compound	symmetry	method	result
FeNi4Rh	P6/mmm, no. 191	DFT (r2SCAN)	interband ε2 at 0.5 eV 107; interband ε2 at 0.75 eV 45; interband ε2 at 1 eV 44; interband ε2 at 1.25 eV 53; interband ε2 at 1.5 eV 51; interband ε2 at 2 eV 30
Pd5Te	C2/m, no. 12	DFT (r2SCAN)	interband ε2 at 3 eV 11; interband ε2 at 5 eV 5.6